Calculated properties

Calculations on I41/amd Mo2N(001) on Fm-3m HfO2(111) with r2SCAN+rVV10 with HSE06 band edges (remark: this method failed a lab check: a barrier's change between two metals on one substrate) yield an E_c − E_F at the interface of 1.41 eV and an E_F − E_v at the interface of 4.02 eV.
Calculations on Pbcn CaNb2O6(100) on P63/mmc WSe2(0001) with r2SCAN+rVV10 with HSE06 band edges yield a valence band offset (CaNb2O6 relative to WSe2) of 0.36 eV and a conduction band offset (CaNb2O6 relative to WSe2) of 4.23 eV.
With r2SCAN+rVV10, we obtain for a V2C(110)/rhombohedral Al2O3(01-12) stack a shortest nearest-neighbor distance across the interface of 1.87 Å and an interface dipole of -0.31 eV.
Calculations on a HfTe5(010)/TaAs(103) stack with r2SCAN+rVV10 yield a work of separation of 0.42 J/m², a shortest nearest-neighbor distance across the interface of 2.75 Å and an interfacial contact potential of -0.46 eV.
Calculations on ScAl3 deposited on 3C-SiC(110) with r2SCAN with HSE06 band edges (remark: this method failed its lab check) yield an E_c − E_F at the interface of 0.55 eV and an E_F − E_v at the interface of 1.67 eV.
Calculations on a Rh(100)/SrSnO3(010) Schottky contact with r2SCAN+rVV10 with HSE06 band edges (remark: this method failed a lab check: a barrier's change between two metals on one substrate) yield an E_c − E_F at the interface of 1.01 eV and an E_F − E_v at the interface of 2.57 eV.
Calculations on NbIr deposited on H-terminated diamond(111) with r2SCAN yield a specific interfacial energy of 1.37 J/m².
Calculations on Tl(0001) on LiF(001) with r2SCAN+rVV10 with HSE06 band edges yield an E_c − E_F at the interface of 5.72 eV.
Calculations on bilayer CoTe2 with r2SCAN+rVV10 (remark: this method failed a lab check: work of separation) yield a work of separation of 0.773 J/m².
Calculations on Pnma YScO3(110) on P63mc MoN(11-20) with r2SCAN+rVV10 (remark: this method missed its lab check) yield a film material's bulk static relative permittivity normal to the interface of 24.8 and a bulk high-frequency dielectric constant of the film material along the film normal of 4.36.
Calculations on a Sn(110)/Sr3P2O8(01-15) stack with r2SCAN+rVV10 yield a shortest nearest-neighbor distance across the interface of 2.27 Å and an interface dipole of 0.75 eV.
Calculations on 4H-SiC covered by amorphous Ta0.8Dy0.2O1.97N0.22 with r2SCAN (remark: a learned potential made the glass) yield an insulator density of 7.496 g/cm^3 and an optical permittivity of the dielectric of 4.238.